Calculated properties

rhombohedral ordered Sn1.5Ge1.5N4 [R3, no. 146] ((0001) in-plane biaxial strain of +0.8%) was studied in PBE, where its unit cell dimension a equals 10.27 Å, its unit-cell parameter c equals 6.287 Å, its density equals 5.957 g/cc, its average nearest-neighbor distance equals 1.915 Å, its min. N–1NN distance equals 1.851 Å and its longest center-to-vertex distance in the N coordination polyhedron equals 2.073 Å.

monoclinic Co2VTiSi2 [P2_1/m, no. 11] ((001) in-plane biaxial strain of +1%) was studied in LDA, where its strain energy equals 2.656 meV/atom and its average in-plane normal stress (+ tensile, − compressive) equals 3.657 GPa.

In the lab, unstrained KNiF3 (perovskite, Pm-3m) shows an ordered moment of 2.2 μB (for Ni). Within PBE, perovskite potassium trifluoronickelate ((001) in-plane biaxial strain of -3%) is found to have a highest phonon frequency at q = 0 for the cell used in the calculation of 510.2 cm-1, a maximum local spin moment of 1.531 μB, a strain energy of 12.95 meV/atom and an average in-plane normal stress (+ tensile, − compressive) of -5.527 GPa.

tetragonal lutetium orthotantalate [P-4m2, no. 115] was studied in r2SCAN, where its calculated minimum direct band gap equals 3.141 eV.